First-principles data

[DFT-PBEsol] Ta-Rh-Pt compound Ta₆RhPt₅ (space group Immm, orthorhombic), (001) surface plane, 11.8 Å film: density of states within about 0.2 eV of the Fermi level = 0.838 states/eV per atom